Within DFT-PBE, B2Co3Nb (R-3m) is found to have a formation energy per atom of -0.5 eV/atom.

Within LAK, KNa2P (Pmmn) is found to have a formation energy per atom of -0.4 eV/atom.

Within r2SCAN+U+rVV10, Cl9K3Mo2 (P63/m) is found to have a formation energy per atom of -1.7 eV/atom.

Fr3NiO6 (P-1) was studied in r2SCAN+U, where its formation energy per atom equals -1.1 eV/atom.

Mo2NiO6 (P42/mnm) was studied in r2SCAN+U, where its formation energy per atom equals -1.8 eV/atom.

Within DFT-r2SCAN, CaGa2Ni (Cmcm) is found to have a formation energy per atom of -0.5 eV/atom.

Within DFT-PBE, HfVSi (P4/nmm) is found to have a formation energy per atom of -0.7 eV/atom.

Sr2Nb2O7 (Cmc21) was studied in DFT-r2SCAN, where its formation energy per atom equals -3.2 eV/atom.

VCO3 (R-3c) was studied in r2SCAN+U, where its formation energy per atom equals -1.9 eV/atom.

Within DFT-r2SCAN, Hf4Os4ReSn (R-3m) is found to have a formation energy per atom of -0.5 eV/atom.

Within DFT-r2SCAN, Ag2ORb6S (Fm-3m) is found to have a formation energy per atom of -0.6 eV/atom.

Cl3OTl2 (P-3m1) was studied in vdW-DF3-opt2, where its formation energy per atom equals -0.7 eV/atom.

Within r2SCAN+rVV10, MgMn4Se5 (Cmcm) is found to have a formation energy per atom of -1.0 eV/atom.

Within DFT-PBE, AgInS2 (R32) is found to have a formation energy per atom of -0.4 eV/atom.

Within DFT-PBE, AcCs3I6 (R-3c) is found to have a formation energy per atom of -1.6 eV/atom.

KTb2CuSe4 (Cmcm) was studied in DFT-PBE, where its formation energy per atom equals -1.5 eV/atom.

Within DFT-HSE06, Cs4Fe2O3Te2 (P-3m1) is found to have a formation energy per atom of -1.4 eV/atom.

MgMoO4 (F-43m) was studied in r2SCAN+U, where its formation energy per atom equals -2.3 eV/atom. Experiment gives MgMoO4 (C2/m) a formation enthalpy of -329.9 kcal/mol, or -2.384 eV/atom (298 K).

Within DFT-r2SCAN, AlLaPt2 (Pnma) is found to have a formation energy per atom of -1.2 eV/atom.

CsF2O2V (Amm2) was studied in DFT-r2SCAN, where its formation energy per atom equals -2.9 eV/atom.

Within DFT-HSE06, CuKTe3Zr (Cmcm) is found to have a formation energy per atom of -1.0 eV/atom.

Within r2SCAN+U, BeF6V2 (P21) is found to have a formation energy per atom of -3.1 eV/atom.

TlPd2O4 (I41/a) was studied in DFT-PBE, where its formation energy per atom equals -0.5 eV/atom.

As2CrMn2O2Sr2 (I4/mmm) was studied in DFT-r2SCAN, where its formation energy per atom equals -1.7 eV/atom.

Within DFT-r2SCAN, Li4PbRh2Zn (I-42d) is found to have a formation energy per atom of -0.3 eV/atom.

Within r2SCAN+rVV10, Br3RbTl (P4mm) is found to have a formation energy per atom of -1.2 eV/atom.

BO3Y (C2221) was studied in DFT-r2SCAN, where its formation energy per atom equals -3.2 eV/atom.

Cs2I6LiRu (P-3m1) was studied in r2SCAN+rVV10, where its formation energy per atom equals -1.1 eV/atom.

Within DFT-r2SCAN, In4IrNa (Fmmm) (spin polarisation off) is found to have a formation energy per atom of -0.2 eV/atom.

Nb2FeB2 (P4/mbm) was studied in DFT-r2SCAN, where its formation energy per atom equals -0.7 eV/atom.

Within r2SCAN+D4, Cl4P (Cm) is found to have a formation energy per atom of -0.8 eV/atom.

AlLiNa2P2 (P-4m2) was studied in DFT-r2SCAN, where its formation energy per atom equals -0.7 eV/atom.